Simulation summary

formula, symmetry, method, remark, formation energy [eV per atom]
Pb2PtMoCl12, C2/m, PBE, -, -0.9
TaSi5C6, P3m1, LDA, doubtful: it includes the strain energy of another functional's geometry, -0.1